DFT results

1. MnRe₂O₈ [No. 12]: r²SCAN+U+rVV10 and HSE06 wavenumber of the highest-lying longitudinal polar phonon 1019 cm^-1
2. rhombohedral CaUO₄: DFT-r2SCAN wavenumber of the highest-lying longitudinal polar phonon 757 cm^-1